Simulation summary

Crystal, Case, Method, Remark, log base 10 of the number of barrier crossings per second per open site from the gas at 25 °C and 1 Torr, log base 10 of the number of barrier crossings per second per open site from the gas at 250 °C and 1 Torr, log base 10 of the number of barrier crossings per second per open site from the gas at 600 °C and 1 Torr, log10 of the rate constant in s⁻¹ for reaction from the adsorbed state at 25 °C, log10 of the rate constant in s⁻¹ for reaction from the adsorbed state at 250 °C, log10 of the rate constant in s⁻¹ for reaction from the adsorbed state at 600 °C
(101) surface of α-cristobalite SiO2 with a single-silanol density of 4.9 nm⁻², "etch step (*CH2)SiF(CH3)2 + HF(g) → *CH3 + SiF2(CH3)2(g) (HF breaking the last Si-C back bond), cell area 1.63 nm²", transition-state theory on HSE06-D3(BJ)//r2SCAN+rVV10 with a ωB97M-V cluster correction, r2SCAN+rVV10 missed its lab check on barriers, -19.0, -9.6, -4.6, -13.9, -2.6, 3.4
(2×1) Ge(100) with one hydrogen atom chemisorbed on each atom of the surface dimers, "etch step (*Ge)2(*GeH)Ge(OH) + HF(g) → (*Ge)(*GeH)GeF(OH) + *GeH (HF breaking the Ge-Ge back bond), cell area 1.28 nm²", transition-state theory on HSE06-D3(BJ)//r2SCAN+rVV10, r2SCAN+rVV10 missed its lab check on barriers, -19.8, -10.3, -5.1, -19.1, -5.6, 1.6